Calculated properties

We ran r2SCAN on HSE06 geometries on W on Hf's site next to Y on Zr's site in HfZrO4 (Pc) (polar orthorhombic phase, Hf and Zr in alternate (001) planes, charge -1, spin 1, about C1 symmetry, nucleus: W with 7 O at 1.96 to 2.28 Å, part of the defect and with the most spin) (remark: transition-metal guests' couplings missed their lab check; the orbital term is left out, and may be large; the isotropic part lacks core polarization; in a test radical the isotropic part was over 25% off the all-electron value) and found that its ¹⁸³W anisotropic HFCC (A∥ − A_iso)/2 is 8.45 MHz.